Relaxed structures from a DFT study of an adatom of Br on free-standing monolayer 2H-MoSe2

They can include metastable forms and reference structures, such as a clean host or a free molecule. Learned potentials proposed many of the starting structures, and made any amorphous part.

A slab (BrMo36Se72, charge +2, net moment 1 μB), relaxed in r2SCAN+rVV10:
109
Lattice="19.822 0 0 -9.911 17.1663 0 0 0 19" pbc="T T F"
Se 0.01 1.921 6.761
Se 3.307 1.907 6.764
Se 6.607 1.909 6.753
Se 9.912 1.91 6.755
Se 13.213 1.906 6.766
Se 16.507 1.92 6.762
Se -1.652 4.763 6.765
Se 1.653 4.774 6.757
Se 4.959 4.77 6.754
Se 8.26 4.766 6.753
Se 11.559 4.769 6.756
Se 14.864 4.774 6.76
Se -3.306 7.629 6.758
Se 0.002 7.63 6.758
Se 3.305 7.628 6.755
Se 6.606 7.629 6.755
Se 9.912 7.629 6.755
Se 13.215 7.627 6.756
Se -4.955 10.492 6.758
Se -1.651 10.488 6.757
Se 1.651 10.492 6.759
Se 4.954 10.487 6.759
Se 8.259 10.486 6.768
Se 11.562 10.485 6.758
Se 6.599 13.338 6.762
Se 9.918 13.339 6.76
Se -6.611 13.351 6.768
Se -3.306 13.352 6.756
Se 0.003 13.354 6.757
Se 3.308 13.352 6.769
Se -8.246 16.214 6.759
Se -4.948 16.215 6.758
Se -1.651 16.21 6.755
Se 1.645 16.214 6.761
Se 4.941 16.215 6.761
Se 8.26 16.211 6.831
Mo 0.067 0.039 8.438
Mo 6.615 0.003 8.416
Mo 9.904 0.004 8.417
Mo 16.453 0.038 8.438
Mo 1.659 2.875 8.424
Mo 4.959 2.865 8.416
Mo 8.258 2.859 8.414
Mo 11.561 2.863 8.419
Mo 14.86 2.875 8.426
Mo 18.169 2.854 8.428
Mo -3.304 5.723 8.42
Mo 0.001 5.724 8.419
Mo 3.306 5.722 8.416
Mo 6.612 5.722 8.414
Mo 9.907 5.724 8.415
Mo 13.21 5.722 8.417
Mo -1.653 8.58 8.417
Mo 1.656 8.583 8.417
Mo 4.954 8.582 8.417
Mo 8.259 8.573 8.419
Mo 11.565 8.58 8.417
Mo 14.863 8.584 8.417
Mo -3.301 11.445 8.417
Mo -0.002 11.447 8.417
Mo 3.306 11.437 8.422
Mo 6.598 11.436 8.427
Mo 9.921 11.438 8.426
Mo 13.212 11.435 8.42
Mo 8.259 14.225 8.438
Mo -8.264 14.311 8.428
Mo -4.953 14.309 8.419
Mo -1.653 14.302 8.417
Mo 1.65 14.307 8.422
Mo 4.96 14.312 8.431
Mo -6.597 17.16 8.424
Mo 3.292 17.16 8.427
Se 8.261 16.211 9.91
Se 0.02 1.941 10.093
Se 3.317 1.912 10.079
Se 6.609 1.91 10.076
Se 9.908 1.911 10.077
Se 13.203 1.912 10.082
Se 16.499 1.939 10.095
Se -1.651 4.773 10.081
Se 1.657 4.783 10.081
Se 4.961 4.772 10.075
Se 8.26 4.765 10.075
Se 11.556 4.771 10.077
Se 14.86 4.784 10.082
Se -3.306 7.632 10.078
Se 0.001 7.633 10.077
Se 3.305 7.626 10.077
Se 6.605 7.624 10.077
Se 9.913 7.626 10.078
Se 13.215 7.627 10.078
Se -4.952 10.491 10.078
Se -1.652 10.488 10.076
Se 1.647 10.489 10.078
Se 4.948 10.478 10.085
Se 8.26 10.474 10.08
Se 11.569 10.477 10.084
Se -6.602 13.347 10.078
Se 3.299 13.346 10.081
Se 6.588 13.322 10.098
Se 9.931 13.322 10.097
Se -3.304 13.35 10.078
Se -0.002 13.352 10.079
Se -8.224 16.213 10.096
Se -4.938 16.214 10.08
Se -1.652 16.21 10.077
Se 1.634 16.213 10.082
Se 4.922 16.214 10.098
Br 8.261 16.209 12.247

A slab (BrMo36Se72, charge +1), relaxed in r2SCAN+rVV10:
109
Lattice="19.822 0 0 -9.911 17.1663 0 0 0 19" pbc="T T F"
Se 6.609 1.909 6.749
Se 9.91 1.909 6.749
Se 4.958 4.768 6.749
Se 8.259 4.768 6.748
Se 11.561 4.768 6.749
Se 6.608 7.627 6.749
Se 9.91 7.627 6.749
Se 0.009 1.92 6.757
Se 3.307 1.909 6.761
Se 13.212 1.908 6.762
Se 16.509 1.92 6.757
Se -1.652 4.765 6.763
Se 1.656 4.774 6.754
Se 14.863 4.773 6.754
Se -3.304 7.629 6.753
Se 0 7.629 6.752
Se 3.304 7.629 6.751
Se 13.214 7.629 6.751
Se -4.956 10.49 6.753
Se -1.652 10.49 6.753
Se 1.653 10.491 6.753
Se 4.953 10.485 6.755
Se 8.259 10.487 6.762
Se 11.565 10.485 6.754
Se 6.6 13.337 6.758
Se 9.918 13.337 6.757
Se -6.61 13.353 6.763
Se -3.304 13.352 6.753
Se 0.001 13.352 6.753
Se 3.307 13.353 6.764
Se -8.243 16.214 6.757
Se -4.949 16.213 6.754
Se -1.651 16.213 6.751
Se 1.646 16.213 6.755
Se 4.939 16.214 6.758
Se 8.259 16.212 6.821
Mo 0.065 0.037 8.432
Mo 6.611 0.003 8.41
Mo 9.908 0.003 8.41
Mo 16.454 0.037 8.432
Mo 1.656 2.875 8.419
Mo 4.962 2.864 8.411
Mo 8.259 2.862 8.407
Mo 11.557 2.864 8.411
Mo 14.863 2.875 8.42
Mo 18.17 2.855 8.423
Mo 0.004 5.724 8.414
Mo 3.308 5.723 8.41
Mo 6.608 5.721 8.407
Mo 9.91 5.721 8.407
Mo 13.21 5.723 8.41
Mo 16.514 5.724 8.414
Mo -4.956 8.583 8.41
Mo -1.652 8.582 8.41
Mo 1.653 8.583 8.41
Mo 4.957 8.578 8.41
Mo 8.259 8.576 8.411
Mo 11.562 8.578 8.41
Mo -3.304 11.444 8.41
Mo 0.001 11.444 8.411
Mo 3.304 11.439 8.415
Mo 6.597 11.434 8.42
Mo 9.921 11.434 8.42
Mo 13.214 11.439 8.414
Mo 8.259 14.23 8.432
Mo -4.952 14.308 8.414
Mo -1.652 14.306 8.41
Mo 1.648 14.308 8.415
Mo 4.961 14.308 8.424
Mo 11.558 14.308 8.423
Mo -6.593 17.162 8.419
Mo 3.29 17.162 8.42
Se 8.259 16.212 9.898
Se 0.019 1.94 10.087
Se 3.317 1.915 10.072
Se 6.612 1.91 10.068
Se 9.906 1.91 10.069
Se 13.202 1.915 10.073
Se 16.5 1.94 10.087
Se -1.652 4.775 10.072
Se 1.66 4.783 10.074
Se 4.961 4.771 10.068
Se 8.259 4.768 10.065
Se 11.558 4.771 10.069
Se 14.858 4.784 10.075
Se -3.304 7.632 10.07
Se 0 7.632 10.07
Se 3.305 7.629 10.068
Se 6.608 7.623 10.068
Se 9.911 7.623 10.068
Se 13.214 7.629 10.068
Se -4.953 10.488 10.07
Se -1.652 10.49 10.067
Se 1.649 10.488 10.07
Se 4.947 10.475 10.075
Se 8.259 10.475 10.073
Se 11.572 10.475 10.075
Se -6.601 13.348 10.072
Se -0.003 13.35 10.07
Se 3.298 13.348 10.073
Se 6.589 13.319 10.089
Se 9.93 13.319 10.088
Se -3.301 13.35 10.07
Se -8.222 16.212 10.087
Se -4.938 16.212 10.074
Se -1.652 16.213 10.068
Se 1.634 16.212 10.075
Se 4.919 16.212 10.088
Br 8.258 16.212 12.252

A slab (BrMo36Se72, net moment 1 μB), relaxed in r2SCAN+rVV10:
109
Lattice="19.822 0 0 -9.911 17.1663 0 0 0 19" pbc="T T F"
Se -0.001 1.914 6.529
Se 3.306 1.913 6.529
Se 6.608 1.908 6.535
Se 9.912 1.908 6.534
Se 13.215 1.908 6.534
Se 16.519 1.909 6.535
Se -1.652 4.772 6.534
Se 1.653 4.769 6.536
Se 4.957 4.772 6.533
Se 8.26 4.769 6.534
Se 11.564 4.769 6.534
Se 14.867 4.77 6.534
Se -3.303 7.631 6.535
Se 0 7.631 6.535
Se 3.304 7.631 6.535
Se 6.607 7.63 6.535
Se 9.911 7.629 6.534
Se 13.215 7.63 6.534
Se -4.954 10.49 6.535
Se -1.652 10.492 6.536
Se 1.652 10.492 6.536
Se 4.955 10.491 6.536
Se 8.258 10.489 6.535
Se 11.563 10.491 6.536
Se -6.604 13.348 6.53
Se 9.908 13.347 6.531
Se -3.303 13.353 6.537
Se 0.001 13.352 6.536
Se 3.304 13.352 6.536
Se 6.608 13.352 6.537
Se -8.259 16.213 6.536
Se -4.95 16.212 6.529
Se -1.649 16.212 6.535
Se 1.653 16.213 6.535
Se 4.954 16.213 6.535
Se 8.254 16.212 6.53
Mo 3.319 0.01 8.187
Mo 6.61 -0.002 8.191
Mo 9.912 0.001 8.192
Mo 13.215 0.001 8.192
Mo 16.516 -0.001 8.192
Mo 19.806 0.011 8.187
Mo -1.65 2.866 8.191
Mo 1.653 2.859 8.191
Mo 4.955 2.865 8.19
Mo 8.261 2.862 8.191
Mo 11.564 2.862 8.191
Mo 14.867 2.863 8.191
Mo -3.304 5.724 8.191
Mo 0 5.724 8.192
Mo 3.305 5.723 8.192
Mo 6.608 5.722 8.191
Mo 9.912 5.722 8.191
Mo 13.215 5.723 8.191
Mo -4.955 8.584 8.192
Mo -1.651 8.585 8.193
Mo 1.652 8.584 8.193
Mo 4.956 8.584 8.193
Mo 8.259 8.582 8.192
Mo 11.563 8.583 8.192
Mo -6.605 11.443 8.192
Mo -3.304 11.445 8.193
Mo 0 11.446 8.193
Mo 3.304 11.445 8.193
Mo 6.607 11.444 8.193
Mo 9.908 11.442 8.192
Mo -4.958 14.308 8.192
Mo -1.651 14.306 8.193
Mo 1.652 14.306 8.193
Mo 4.955 14.307 8.193
Mo 8.261 14.307 8.193
Mo 11.564 14.287 8.188
Se 6.608 1.908 9.848
Se 9.912 1.908 9.849
Se 13.215 1.909 9.849
Se 16.519 1.909 9.848
Se -1.652 4.772 9.85
Se 1.653 4.768 9.849
Se 4.957 4.77 9.85
Se 8.26 4.768 9.849
Se 11.564 4.769 9.849
Se 14.867 4.77 9.849
Se -3.304 7.63 9.849
Se 6.608 7.629 9.849
Se 9.911 7.629 9.849
Se 13.215 7.63 9.849
Se 11.563 10.49 9.849
Se -3.305 13.354 9.85
Se 6.608 13.353 9.85
Se -8.256 16.216 9.781
Se -1.65 16.214 9.85
Se 1.652 16.214 9.85
Se -0.003 1.914 9.852
Se 3.309 1.912 9.852
Se 0 7.63 9.85
Se 3.304 7.63 9.85
Se -4.954 10.49 9.851
Se -1.652 10.492 9.851
Se 1.652 10.491 9.85
Se 4.955 10.491 9.85
Se 8.258 10.488 9.851
Se -6.603 13.347 9.853
Se 9.908 13.346 9.852
Se 0 13.353 9.851
Se 3.304 13.352 9.851
Se -4.95 16.215 9.852
Se 4.954 16.213 9.85
Se 8.253 16.214 9.852
Br -8.148 16.326 12.471

A slab (BrMo36Se72, net moment 1 μB), relaxed in r2SCAN+rVV10:
109
Lattice="19.822 0 0 -9.911 17.1663 0 0 0 19" pbc="T T F"
Se -0.012 1.901 6.544
Se 3.298 1.9 6.537
Se 6.598 1.9 6.541
Se 9.899 1.9 6.541
Se 13.2 1.899 6.54
Se 16.501 1.899 6.535
Se -1.666 4.766 6.538
Se 1.642 4.767 6.537
Se 4.944 4.762 6.542
Se 8.248 4.762 6.541
Se 11.551 4.762 6.54
Se 14.855 4.762 6.542
Se -3.316 7.624 6.541
Se -0.012 7.622 6.544
Se 3.292 7.625 6.541
Se 6.596 7.623 6.541
Se 9.899 7.623 6.541
Se 13.203 7.623 6.541
Se -4.967 10.484 6.542
Se -1.664 10.484 6.542
Se 1.639 10.484 6.542
Se 4.943 10.484 6.541
Se 8.247 10.483 6.54
Se 11.551 10.483 6.541
Se -6.618 13.343 6.541
Se -3.316 13.344 6.542
Se -0.012 13.344 6.543
Se 3.291 13.345 6.542
Se 6.593 13.343 6.54
Se 9.899 13.344 6.542
Se -8.268 16.202 6.538
Se -4.968 16.206 6.544
Se -1.664 16.205 6.542
Se 1.639 16.205 6.542
Se 4.943 16.206 6.542
Se 8.243 16.202 6.535
Mo 1.657 2.864 8.194
Mo 4.947 2.852 8.198
Mo 8.248 2.855 8.198
Mo 11.551 2.854 8.198
Mo 14.852 2.852 8.197
Mo 18.142 2.861 8.195
Mo -0.012 5.712 8.199
Mo 3.292 5.719 8.198
Mo 6.597 5.716 8.198
Mo 9.899 5.715 8.198
Mo 13.202 5.716 8.198
Mo 16.507 5.718 8.198
Mo -1.665 8.576 8.2
Mo 1.641 8.576 8.199
Mo 4.944 8.577 8.198
Mo 8.247 8.576 8.198
Mo 11.551 8.576 8.198
Mo 14.854 8.576 8.199
Mo -3.316 11.437 8.2
Mo -0.012 11.437 8.2
Mo 3.291 11.437 8.199
Mo 6.595 11.437 8.198
Mo 9.899 11.437 8.198
Mo 13.203 11.437 8.199
Mo -4.968 14.297 8.2
Mo -1.664 14.298 8.2
Mo 1.64 14.298 8.199
Mo 4.943 14.297 8.198
Mo 8.244 14.297 8.196
Mo 11.554 14.297 8.198
Mo 9.897 17.141 8.195
Mo -6.622 17.161 8.199
Mo -3.315 17.16 8.199
Mo -0.012 17.159 8.199
Mo 3.291 17.16 8.198
Mo 6.598 17.161 8.197
Se -0.016 1.898 9.791
Se 3.3 1.9 9.859
Se 6.598 1.9 9.857
Se 9.9 1.901 9.856
Se 13.201 1.9 9.856
Se 16.499 1.901 9.858
Se -1.667 4.765 9.859
Se 1.644 4.768 9.859
Se 4.945 4.762 9.855
Se 8.248 4.762 9.855
Se 11.551 4.762 9.855
Se 14.854 4.761 9.854
Se -3.317 7.624 9.857
Se -0.012 7.621 9.856
Se 3.293 7.625 9.857
Se 6.596 7.623 9.855
Se 9.899 7.623 9.855
Se 13.202 7.622 9.856
Se -4.968 10.483 9.856
Se -1.664 10.483 9.857
Se 1.64 10.484 9.857
Se 4.944 10.484 9.856
Se 8.247 10.484 9.855
Se 11.55 10.483 9.856
Se -6.619 13.343 9.857
Se -3.316 13.345 9.857
Se -0.012 13.345 9.857
Se 3.292 13.345 9.856
Se 6.594 13.343 9.856
Se 9.898 13.344 9.854
Se -8.27 16.201 9.859
Se -4.968 16.206 9.856
Se -1.664 16.206 9.857
Se 1.64 16.206 9.856
Se 4.945 16.206 9.855
Se 8.244 16.199 9.858
Br -0.3 1.726 12.465

A slab (BrMo36Se72, charge +1), relaxed in HSE06:
109
Lattice="19.6876 0 0 -9.8438 17.05 0 0 0 19" pbc="T T F"
Se 0.011 1.906 6.776
Se 3.284 1.896 6.777
Se 6.564 1.896 6.764
Se 9.843 1.896 6.764
Se 13.122 1.896 6.777
Se 16.396 1.906 6.776
Se -1.64 4.731 6.779
Se 1.644 4.741 6.769
Se 4.924 4.736 6.764
Se 8.203 4.736 6.763
Se 11.482 4.736 6.764
Se 14.762 4.741 6.769
Se -3.281 7.577 6.767
Se 0 7.577 6.767
Se 3.281 7.578 6.766
Se 6.563 7.576 6.764
Se 9.843 7.576 6.764
Se 13.125 7.578 6.765
Se -4.923 10.42 6.767
Se -1.641 10.419 6.767
Se 1.642 10.42 6.767
Se 4.919 10.413 6.769
Se 8.203 10.416 6.777
Se 11.487 10.414 6.769
Se 6.558 13.246 6.776
Se 9.849 13.246 6.776
Se -6.567 13.264 6.779
Se -3.282 13.261 6.767
Se 0.001 13.261 6.767
Se 3.286 13.264 6.779
Se -8.188 16.106 6.776
Se -4.915 16.103 6.769
Se -1.641 16.103 6.765
Se 1.634 16.103 6.768
Se 4.907 16.106 6.775
Se 8.203 16.103 6.854
Mo 0.069 0.039 8.448
Mo 6.566 0.003 8.418
Mo 9.84 0.003 8.417
Mo 16.338 0.039 8.447
Mo 4.928 2.845 8.419
Mo 8.203 2.842 8.415
Mo 11.478 2.845 8.419
Mo 18.047 2.834 8.434
Mo 1.644 2.857 8.429
Mo 14.762 2.857 8.428
Mo 0.005 5.685 8.422
Mo 3.285 5.685 8.418
Mo 6.563 5.683 8.415
Mo 9.843 5.683 8.415
Mo 13.121 5.685 8.417
Mo 16.402 5.685 8.422
Mo -4.922 8.525 8.417
Mo -1.641 8.524 8.418
Mo 1.641 8.525 8.417
Mo 4.923 8.52 8.418
Mo 8.203 8.518 8.419
Mo 11.484 8.52 8.418
Mo -3.282 11.367 8.418
Mo 0.001 11.367 8.417
Mo 3.282 11.361 8.422
Mo 6.551 11.356 8.428
Mo 9.855 11.356 8.429
Mo 13.125 11.361 8.422
Mo 8.203 14.129 8.448
Mo -4.918 14.211 8.422
Mo -1.641 14.208 8.417
Mo 1.637 14.211 8.422
Mo 4.929 14.212 8.433
Mo 11.478 14.212 8.434
Mo -6.547 17.045 8.429
Mo 3.266 17.045 8.428
Se 8.203 16.103 9.914
Se 0.021 1.932 10.093
Se 3.296 1.903 10.074
Se 6.568 1.897 10.069
Se 9.839 1.897 10.069
Se 13.111 1.903 10.073
Se 16.385 1.932 10.092
Se -1.641 4.744 10.073
Se 4.927 4.739 10.069
Se 8.203 4.736 10.066
Se 11.48 4.739 10.069
Se 1.65 4.753 10.076
Se 14.757 4.753 10.076
Se -3.281 7.581 10.07
Se 0 7.581 10.07
Se 3.282 7.578 10.069
Se 6.562 7.572 10.069
Se 9.844 7.572 10.069
Se 13.125 7.577 10.068
Se -4.919 10.417 10.07
Se -1.641 10.419 10.067
Se 1.638 10.417 10.07
Se 4.912 10.403 10.076
Se 8.203 10.403 10.073
Se 11.495 10.403 10.076
Se 6.541 13.224 10.093
Se 9.866 13.224 10.093
Se -6.556 13.257 10.073
Se -3.278 13.259 10.07
Se -0.003 13.259 10.07
Se 3.275 13.257 10.073
Se -8.16 16.102 10.093
Se -4.903 16.102 10.076
Se -1.64 16.103 10.068
Se 1.622 16.102 10.076
Se 4.879 16.102 10.092
Br 8.202 16.102 12.237

A slab (BrMo36Se72, net moment 1 μB), relaxed in HSE06:
109
Lattice="19.6876 0 0 -9.8438 17.05 0 0 0 19" pbc="T T F"
Se -0.001 1.897 6.513
Se 3.284 1.897 6.513
Se 6.563 1.895 6.513
Se 9.845 1.895 6.511
Se 13.126 1.895 6.511
Se 16.407 1.895 6.514
Se -1.64 4.738 6.512
Se 1.641 4.735 6.515
Se 4.923 4.738 6.512
Se 8.204 4.737 6.511
Se 11.485 4.737 6.511
Se 14.766 4.737 6.511
Se -3.28 7.578 6.512
Se 0.001 7.578 6.513
Se 3.282 7.578 6.513
Se 6.563 7.579 6.512
Se 9.845 7.578 6.511
Se 13.126 7.578 6.511
Se -4.92 10.419 6.512
Se -1.64 10.42 6.512
Se 1.642 10.42 6.513
Se 4.923 10.42 6.513
Se 8.203 10.419 6.512
Se 11.485 10.42 6.514
Se -6.56 13.259 6.513
Se -3.282 13.262 6.515
Se 0.001 13.261 6.512
Se 3.282 13.261 6.512
Se 6.565 13.262 6.515
Se 9.844 13.259 6.513
Se -8.202 16.103 6.527
Se -4.918 16.103 6.513
Se -1.639 16.103 6.512
Se 1.641 16.103 6.512
Se 4.921 16.103 6.512
Se 8.201 16.104 6.513
Mo 3.297 0.009 8.167
Mo 6.566 -0.001 8.163
Mo 9.845 0.001 8.162
Mo 13.125 0.001 8.162
Mo 16.404 -0.001 8.163
Mo 19.674 0.009 8.167
Mo -1.64 2.846 8.163
Mo 1.641 2.84 8.165
Mo 4.923 2.846 8.163
Mo 8.205 2.843 8.161
Mo 11.485 2.842 8.161
Mo 14.766 2.843 8.161
Mo -3.281 5.684 8.162
Mo 0 5.684 8.163
Mo 3.283 5.684 8.163
Mo 6.564 5.684 8.162
Mo 9.845 5.684 8.161
Mo 13.126 5.684 8.161
Mo -4.921 8.525 8.162
Mo -1.64 8.526 8.162
Mo 1.641 8.525 8.163
Mo 4.923 8.526 8.162
Mo 8.204 8.525 8.162
Mo 11.485 8.524 8.162
Mo -6.559 11.365 8.163
Mo -3.28 11.366 8.163
Mo 0.001 11.367 8.163
Mo 3.282 11.367 8.163
Mo 6.563 11.366 8.163
Mo 9.842 11.365 8.163
Mo -4.923 14.21 8.165
Mo -1.639 14.209 8.163
Mo 1.641 14.209 8.162
Mo 4.922 14.209 8.163
Mo 8.206 14.21 8.165
Mo 11.486 14.192 8.167
Se -0.004 1.904 9.819
Se 3.287 1.904 9.819
Se 6.565 1.896 9.812
Se 9.845 1.895 9.812
Se 13.125 1.895 9.812
Se 16.405 1.896 9.812
Se -1.641 4.74 9.813
Se 1.641 4.737 9.813
Se 4.924 4.739 9.814
Se 8.205 4.737 9.812
Se 11.485 4.737 9.811
Se 14.766 4.737 9.812
Se -3.281 7.578 9.812
Se 0.001 7.579 9.813
Se 3.282 7.579 9.813
Se 6.564 7.578 9.812
Se 9.845 7.577 9.812
Se 13.126 7.577 9.812
Se -4.919 10.417 9.813
Se -1.639 10.42 9.813
Se 1.642 10.42 9.813
Se 4.922 10.42 9.813
Se 8.202 10.417 9.814
Se 11.485 10.417 9.812
Se -6.556 13.253 9.819
Se -3.28 13.261 9.813
Se 0.001 13.261 9.813
Se 3.282 13.262 9.813
Se 6.563 13.261 9.813
Se 9.839 13.253 9.819
Se -8.202 16.104 9.768
Se -4.911 16.103 9.819
Se -1.637 16.103 9.813
Se 1.641 16.104 9.812
Se 4.919 16.103 9.813
Se 8.194 16.103 9.819
Br -8.167 16.153 12.489

A slab (BrMo36Se72, charge -1), relaxed in r2SCAN+rVV10:
109
Lattice="19.822 0 0 -9.911 17.1663 0 0 0 19" pbc="T T F"
Se -0.009 1.902 6.532
Se 3.302 1.901 6.525
Se 6.607 1.903 6.527
Se 9.912 1.903 6.528
Se 13.217 1.901 6.526
Se 16.527 1.902 6.533
Se -1.652 4.758 6.538
Se 1.646 4.769 6.525
Se 4.953 4.766 6.525
Se 8.26 4.766 6.527
Se 11.566 4.766 6.527
Se 14.872 4.77 6.526
Se -3.301 7.627 6.533
Se -0.003 7.627 6.533
Se 3.301 7.631 6.528
Se 6.606 7.63 6.527
Se 9.913 7.63 6.527
Se 13.218 7.631 6.528
Se -4.954 10.491 6.532
Se -1.652 10.49 6.533
Se 1.65 10.491 6.532
Se 4.953 10.493 6.529
Se 8.259 10.493 6.527
Se 11.565 10.492 6.529
Se -6.608 13.355 6.534
Se -3.303 13.351 6.533
Se 0.001 13.351 6.534
Se 3.305 13.355 6.534
Se 6.604 13.355 6.527
Se 9.915 13.355 6.527
Se -8.268 16.217 6.539
Se -4.959 16.211 6.533
Se -1.651 16.21 6.532
Se 1.656 16.211 6.534
Se 4.964 16.217 6.54
Se 8.259 16.222 6.534
Mo 3.301 0 8.19
Mo 13.218 0 8.191
Mo 16.528 0.005 8.203
Mo 19.813 0.005 8.202
Mo 1.649 2.858 8.173
Mo 4.954 2.858 8.181
Mo 8.259 2.858 8.184
Mo 11.565 2.858 8.182
Mo 14.87 2.859 8.174
Mo 18.171 2.85 8.202
Mo -3.302 5.719 8.19
Mo -0.001 5.72 8.189
Mo 3.301 5.722 8.181
Mo 6.607 5.721 8.181
Mo 9.912 5.721 8.182
Mo 13.218 5.722 8.182
Mo -4.954 8.583 8.187
Mo -1.652 8.583 8.19
Mo 1.65 8.583 8.187
Mo 4.954 8.584 8.184
Mo 8.259 8.584 8.182
Mo 11.565 8.584 8.184
Mo -6.606 11.445 8.188
Mo -3.303 11.444 8.189
Mo 0 11.444 8.19
Mo 3.303 11.445 8.188
Mo 6.606 11.446 8.183
Mo 9.912 11.446 8.183
Mo -8.26 14.307 8.191
Mo -4.955 14.304 8.19
Mo -1.651 14.304 8.19
Mo 1.652 14.305 8.191
Mo 4.957 14.307 8.191
Mo 8.259 14.309 8.176
Mo -3.304 17.164 8.187
Mo 0.001 17.164 8.187
Se 3.296 1.91 9.841
Se 6.605 1.907 9.841
Se 9.914 1.907 9.841
Se 13.223 1.91 9.842
Se 1.65 4.76 9.841
Se 4.953 4.766 9.837
Se 8.259 4.768 9.838
Se 11.566 4.766 9.838
Se 14.868 4.76 9.842
Se -3.303 7.626 9.846
Se 0 7.626 9.846
Se 3.303 7.626 9.841
Se 6.607 7.629 9.839
Se 9.911 7.629 9.839
Se 13.216 7.627 9.842
Se -4.956 10.49 9.845
Se -1.652 10.49 9.847
Se 1.652 10.489 9.845
Se 4.957 10.492 9.842
Se 8.259 10.493 9.839
Se 11.561 10.492 9.842
Se -6.609 13.353 9.846
Se -3.303 13.351 9.847
Se 0 13.351 9.847
Se 3.306 13.353 9.847
Se 6.613 13.356 9.843
Se 9.906 13.357 9.843
Se -4.958 16.214 9.846
Se -1.652 16.213 9.845
Se 1.655 16.214 9.846
Se 0.001 1.908 9.868
Se 16.519 1.908 9.867
Se -1.651 4.762 9.854
Se -8.264 16.216 9.854
Se 4.961 16.215 9.854
Se 8.26 16.213 9.868
Br 18.174 0.967 12.475

A slab (BrMo36Se72, charge -1), relaxed in r2SCAN+rVV10:
109
Lattice="19.822 0 0 -9.911 17.1663 0 0 0 19" pbc="T T F"
Se 0.001 1.902 6.467
Se 3.299 1.904 6.472
Se 6.606 1.905 6.472
Se 9.911 1.905 6.473
Se 13.217 1.905 6.472
Se 16.524 1.905 6.472
Se -1.649 4.765 6.471
Se 1.65 4.765 6.472
Se 4.953 4.767 6.472
Se 8.258 4.767 6.473
Se 11.564 4.767 6.473
Se 14.87 4.768 6.471
Se -3.302 7.629 6.473
Se 0 7.629 6.473
Se 3.302 7.629 6.473
Se 6.606 7.63 6.473
Se 9.911 7.63 6.473
Se 13.216 7.63 6.473
Se -4.955 10.492 6.473
Se -1.651 10.491 6.474
Se 1.652 10.491 6.473
Se 4.955 10.492 6.474
Se 8.259 10.493 6.472
Se 11.564 10.493 6.472
Se -6.608 13.354 6.472
Se -3.304 13.352 6.473
Se 0.001 13.351 6.474
Se 3.304 13.351 6.473
Se 6.61 13.354 6.472
Se 9.911 13.357 6.473
Se -8.263 16.215 6.467
Se -4.959 16.212 6.473
Se -1.652 16.211 6.474
Se 1.654 16.211 6.474
Se 4.96 16.212 6.472
Se 8.264 16.215 6.467
Mo 0 -0.001 8.135
Mo 13.218 -0.002 8.129
Mo -1.643 2.857 8.126
Mo 1.645 2.856 8.127
Mo 4.954 2.859 8.126
Mo 8.258 2.859 8.129
Mo 11.565 2.859 8.128
Mo 14.869 2.86 8.126
Mo -3.301 5.721 8.128
Mo 0 5.722 8.128
Mo 3.302 5.72 8.129
Mo 6.606 5.721 8.128
Mo 9.911 5.721 8.128
Mo 13.217 5.722 8.128
Mo -4.954 8.584 8.129
Mo -1.651 8.583 8.129
Mo 1.651 8.583 8.13
Mo 4.954 8.584 8.129
Mo 8.258 8.585 8.128
Mo 11.564 8.585 8.128
Mo -6.607 11.446 8.129
Mo -3.303 11.445 8.13
Mo 0 11.444 8.13
Mo 3.303 11.445 8.13
Mo 6.608 11.446 8.129
Mo 9.911 11.446 8.126
Mo -8.258 14.314 8.127
Mo -4.955 14.305 8.129
Mo -1.651 14.304 8.13
Mo 1.653 14.304 8.13
Mo 4.956 14.305 8.129
Mo 8.259 14.314 8.127
Mo -6.615 17.161 8.127
Mo -3.305 17.164 8.129
Mo 0.001 17.164 8.13
Mo 6.616 17.162 8.126
Se 0 1.895 9.803
Se 3.297 1.903 9.788
Se 6.603 1.906 9.785
Se 9.912 1.906 9.785
Se 13.22 1.906 9.785
Se 16.527 1.903 9.787
Se -1.647 4.762 9.786
Se 1.648 4.762 9.787
Se 4.952 4.765 9.785
Se 8.258 4.767 9.785
Se 11.565 4.767 9.784
Se 14.87 4.765 9.784
Se -3.302 7.627 9.786
Se 0 7.627 9.786
Se 3.302 7.627 9.786
Se 6.607 7.63 9.785
Se 9.911 7.63 9.784
Se 13.216 7.63 9.785
Se -4.956 10.492 9.786
Se -1.651 10.49 9.787
Se 1.652 10.49 9.787
Se 4.957 10.492 9.786
Se 8.261 10.495 9.785
Se 11.562 10.495 9.785
Se -6.61 13.358 9.787
Se -3.305 13.352 9.787
Se 0.001 13.351 9.787
Se 3.306 13.352 9.787
Se 6.611 13.358 9.787
Se 9.912 13.36 9.788
Se -8.27 16.218 9.804
Se -4.963 16.212 9.787
Se -1.654 16.212 9.786
Se 1.655 16.212 9.786
Se 4.964 16.212 9.786
Se 8.27 16.219 9.803
Br 9.913 17.156 12.533
